When orthorhombic intermetallic Fe$_{3}$Ni in Cmmm is calculated with r2SCAN, the V/N is 11 A^3/atom.
We ran vdW-DF-cx on rhombohedral cadmium phosphorus triselenide in R$\bar{3}$ and found that its V/N is 24 A^3/atom.
When Ba2La2Co4O11 in Pmmm is calculated with r²SCAN+U, the V/N is 13 A^3/atom.
We ran r2SCAN on monoclinic calcium tungsten oxide (Ca$_{7}$W$_{4}$O$_{19}$) in C2/m and found that its V/N is 12 A^3/atom.
When monoclinic sodium lanthanum palladium oxide (NaLaPdO$_{3}$) in C2/m is calculated with r2SCAN, the V/N is 14 A^3/atom.
When triclinic Fe$_{7}$(BP$_{4}$O$_{16}$)(PO$_{4}$)$_{4}$ in P1 is calculated with r²SCAN+U, the V/N is 15 A^3/atom.
When triclinic Zn$_{15}$PbGe$_{16}$As$_{8}$P$_{24}$ in P1 is calculated with r²SCANh, the V/N is 21 A^3/atom.
When monoclinic niobium telluride (Nb$_{5}$Te$_{8}$) in C2/m is calculated with r²SCAN+rVV10, the V/N is 26 A^3/atom.